HISS predicts that a Si dangling bond (backed by three O) with added CH3 near the interface of SiO2 on Si(001) (d_int = 3.1 Å (in a-SiO₂, from interface #1)) (remark: one site in one model; shallow levels aren't counted; a lower structure may be missing) has a charge state stable for all Fermi levels in the Si band gap of 0.00 e.